DFT results

## trigonal Cd6TeSe5 (space group P31m, #157)
B1WC results
remark: doubtful: it includes the strain energy of another functional's geometry
energy of mixing ΔE_mix (reference states: CdSe and CdTe, both in space group P63mc): 5.144 meV per atom